First-principles data

* LaInBr4 in R-3m: r2SCAN+rVV10 number of electrons in occupied 4p states per Br atom 5.4, occupied Br 4p band center relative to the valence band maximum -2.45 eV